DFT results

α-quartz SiO2, under uniaxial strain of -1% in the [0001] direction
functional: AM05
elastic strain energy: 0.404 meV atom⁻¹
stress along the uniaxial loading direction (positive for tension): -1.104 GPa